amorphous InGaZnO4 of low density (5.53 g/cm³), In atom (bonded to 5 O; 3.83 Å from the defect) at an O vacancy holding two H (charge 0; as two H on metals; the missing O was bonded to 1 Ga and 2 Zn; nearest metals Zn at 1.7 Å, Ga at 2.2 Å, Zn at 2.6 Å, Zn at 3.3 Å and Ga at 3.7 Å); r2SCAN meta-GGA (remark: not checked against measurements; a learned potential made the glass; includes a lasting rearrangement of the glass; with the core hole its sign may differ); In 1s binding energy shift without final-state effects, relative to the In average in the defect-free film: -0.11 eV; initial-state indium 1s core-electron binding energy minus that of the same atom without the defect: 0.03 eV